Task: estimate the HSE06 result for Sr2PdZn3Ga4 (space group C222).
Answer: density of states N(E) averaged over approximately E_F ± 0.4 eV 0.344 states/eV per atom

Task: estimate the r²SCAN+SOC result for CaLaY2Ru (space group P4/mmm).
Answer: density of states N(E) averaged over approximately E_F ± 0.4 eV 0.965 states/eV per atom

Q: What does HSE06 give for a neutral Al interstitial in La2Rh4AlGe3 (space group P-4m2) (30-atom cell)?
A: The density of states N(E) averaged over approximately E_F ± 0.4 eV is 0.396 states/eV per atom.

Task: estimate the r²SCAN result for a silver dopant on a palladium site (Ag_Pd) (site 2 of 3) in Y2Pd4CuGa3 (space group C222) (substitution level 1/12).
Answer: density of states N(E) averaged over approximately E_F ± 0.4 eV 0.508 states/eV per atom

Task: estimate the HSE06 result for TiCoNiZn (space group I-4m2).
Answer: density of states N(E) averaged over approximately E_F ± 0.4 eV 0.326 states/eV per atom

Task: estimate the r²SCAN+rVV10 result for ScNbFeSi2 (space group C2/m).
Answer: density of states N(E) averaged over approximately E_F ± 0.4 eV 0.703 states/eV per atom

Task: estimate the HSE06 result for Sr3Ir2Ga4 (space group C2/m).
Answer: density of states N(E) averaged over approximately E_F ± 0.4 eV 0.492 states/eV per atom

Task: estimate the OFR2 result for Ti2As (space group P31m).
Answer: density of states N(E) averaged over approximately E_F ± 0.4 eV 0.976 states/eV per atom